Calculated properties

With binary-encounter-Bethe (BEB) theory on G0W0 levels//ωB97X-D3(BJ), we obtain for gaseous NbF5(AsH3) (name: (arsine)pentafluoroniobium) (remark: not checked against measurements) a maximum total electron-impact ionization cross section of 14.2 Å² and an electron energy at the peak of the ionisation cross section of 99 eV.

Calculations on a free-standing 1.88 nm thick (101) film of Os2Al3 [I4/mmm] (31 atomic layers, both faces Al-terminated and cut 0.59 Å above the next Al layer) with r²SCAN (remark: magnetic here, unlike the bulk, perhaps spuriously; functionals differ widely on its moments) yield a DOS at E_F of 0.303 states/(eV atom).

With rev-vdW-DF2, we obtain for an adlayer of NiCp on Al-terminated NiAl(100) (A = 1.49 nm²) (remark: not checked against measurements; a forced packing, past saturation) an E_f per adsorbate at 5.4 nm⁻² (average, referenced to Ni(s), CH4(g) and H2(g)) of 5.14 eV.

With PBEsol + non-self-consistent spin-orbit coupling on rescaled r²SCAN geometries, we obtain for a suspended (111)-oriented film, 1.82 nm in thickness, of Nb [Im-3m] (thickness of 19 atomic planes) (remark: functionals differ widely on its moments) a DOS at E_F of 1.37 states/(eV atom).

Calculations on CH3 adsorbed on Ru(0001) precovered with 1.3 dmbd per nm² (1.59 nm² cell, dmbd: 2,3-dimethylbutadiene) with rev-vdW-DF2 yield a net adsorbate charge (Bader partitioning of the electron density) of -0.32 e, a work function shift upon adsorption of -0.15 eV and a highest-frequency harmonic mode of the adsorbate of 2711 cm⁻¹.

Calculations on the (Be_Si–Sc_Si) defect complex in 4H-SiC (4H polytype, charge -2, spin 1/2, on the hexagonal site of Si and the quasi-cubic site of Si, about Cs symmetry, nucleus: Be with 4 C at 1.87 to 1.92 Å, part of the defect, 1.88 Å from the atom with the most spin) with DD-PBE0 on HSE06 geometries yield a ⁹Be Fermi contact parameter of 3.07 MHz, a ⁹Be anisotropic hyperfine parameter b (A∥ = a + 2b) of -0.83 MHz, a ⁹Be nuclear quadrupolar coupling constant C_Q of 0.30 MHz and an atomic spin population (Voronoi partitioning) of 0.009 electrons.

With PBEsol on rescaled r²SCAN geometries, we obtain for a free-standing 5.12 nm thick (111) film of Ir [Fm-3m] (23 atomic layers) a DOS at E_F of 0.949 states/(eV atom).

Calculations on a P atom (bonded to 4 Ta of the surface) of reacted PH3 (split into P (on Ta) and 3 × H (on Ta)) on clean Ta(110) surface (adsorbate coverage of 0.81 per nm²) with r²SCAN ΔSCF on r²SCAN+rVV10 geometries (remark: its lab check passed, but had no case like this; other products may be lower) yield a P 2p3/2 BE (vs. E_F, one-point calibration to experiment) of 127.55 eV.

With r²SCAN, we obtain for Ru substituting for Co at the Σ9 (221)[1-10] symmetric tilt grain boundary in fluorite CoSi2 (one solute atom per 1.27 nm²) (remark: not checked against measurements; the fracture surfaces are metastable) a Rice-Wang change in work of separation per solute atom, solute left in its as-cleaved position (negative if embrittling) of 0.22 eV, a change in work of separation per unit area (solute left in its as-cleaved position) of 0.03 J m-2 and a surface segregation energy from a substitutional site in bulk CoSi2, solute left at its as-cleaved site (negative if bound) of -0.58 eV.

With optB88-vdW//rev-vdW-DF2, we obtain for the reaction Si3H8* → SiH3SiH2* + SiH3* on Si-terminated MnP-type RhSi(011) (axes b < a < c) precovered with 4.4 CH2CHCH2 per nm² (A = 1.58 nm²) (remark: the same calculation in rev-vdW-DF2 missed its lab check on clean surfaces' barriers; no saddle, and the path may rise further) a ΔE_max of the proposed path vs. adsorbed reactant of 2.80 eV and an E_max(proposed path) − E(gas-phase reactant) of 2.19 eV.

With r²SCAN, we obtain for a Ga atom (bonded to 5 O; to 4 O without the defect; 3.18 Å from the defect) at an O vacancy (charge +2; the missing O was bonded to 3 Ga; nearest metals Ga at 2.4 Å, Ga at 2.8 Å, Ga at 2.9 Å, Ga at 3.2 Å and Ga at 3.3 Å) in amorphous phase of In-Ga-Zn-O with 1:4:1 cation stoichiometry (remark: not checked against measurements; a learned potential made the glass; includes a lasting rearrangement of the glass; without the cell's charged background, about 0.2 eV higher per unit of positive charge; with the core hole its sign may differ) an initial-state Ga 1s binding energy relative to the average for gallium in the defect-free film of 0.21 eV and a Ga 1s BE shift (initial state only, same atom, defective minus pristine) of 0.03 eV.

With r²SCAN+rVV10, we obtain for the band of the O-H stretch of hydrogen-bonded OH bonded to Si (the higher in wavenumber of 2 such; one mode per cell) at the reacting site after the step O-H* + RuCpEt(CO)2 → O-Ru(C5H5)(CO)2* + C2H6 on alpha-cristobalite SiO2 (101) surface carrying 4.9 × 10¹⁴ single silanols/cm² (simulation cell of 1.6 nm²) (remark: not checked against measurements; the product may have lower forms) an IR intensity per cell from the dynamic dipole normal to the surface of 5.6 km/mol.

Calculations on a Ga atom (bonded to 5 O; 3.81 Å from the defect) at an O vacancy holding one H (charge +1; as H on metal; the missing O was bonded to 2 Ga and 1 Zn; nearest metals Ga at 1.6 Å, Zn at 1.9 Å, Ga at 2.1 Å, Zn at 3.4 Å and Zn at 3.7 Å) in amorphous Ga-Zn mixed oxide with a molar Ga-to-Zn ratio of 2:1 with LAK on r²SCAN geometries (remark: such values missed their lab check; a learned potential made the glass) yield a C_Q(⁷¹Ga) of 16.9 MHz.

With r²SCAN+rVV10, we obtain for a surface Hf atom (bonded to 5 O, and to N of the adsorbate; 0.8 Å below the adsorbate-free surface's top heavy atom) beside intact adsorbed NH3 on clean monoclinic HfO2(001) surface (adsorbate coverage of 0.95 per nm²) (remark: the surface is metastable, as it has a lower form) a Hf-O bond length (min) of 1.99 Å, a maximum bond distance r_max(Hf–O) of 2.31 Å and a Hf(surface)-N(adsorbate) bond distance of 2.35 Å.

With r²SCAN molecular dynamics, we obtain for the recoil ejection of H from the surface of Si(111) surface with every top-layer atom capped by a single H (4.932 eV recoil of the topmost H atom (1 H-Si bond to the surface) at 50° to the outward normal, random open azimuth, 1.15 nm² supercell, 0 K, one trajectory) an instantaneous E_k of H in the surface-normal direction at 3.13 fs of 0.93 eV, an instantaneous E_k of H in the surface-normal direction at 8.26 fs of 0.25 eV, an instantaneous E_k of H in the surface-normal direction at 16.69 fs of 0.17 eV, an instantaneous E_k of H in the surface-normal direction at 27.03 fs of 0.10 eV, an instantaneous E_k of H in the surface-normal direction at 38.65 fs of 0.09 eV and an instantaneous E_k of H in the surface-normal direction at 50.87 fs of 0.08 eV.

Calculations on an intact Si-O bond near the SiO2/4H-SiC interface on the (11-20) face (0.2 Å into the 4H-SiC from interface 1, total charge 0, reaction: Si-O + H2 → Si-H + H-O) with r²SCAN+rVV10 (remark: one path at one site in one model; not checked against measurements) yield a forward reaction barrier of 3.24 eV, a reverse barrier of 1.43 eV and an energy change of the reaction (products minus reactants) of 1.81 eV.